Rh5Ge2Bi [Pbam] was studied in r2SCAN+rVV10, where its average volume per atom equals 15.5 Å³/atom.